## delta-Al₃Ni₂, neutral Al vacancy defect (6-fold site), 30-atom supercell, Ni-rich conditions
PET-OMat-S (machine-learned potential) results
energy of formation: 1.79 eV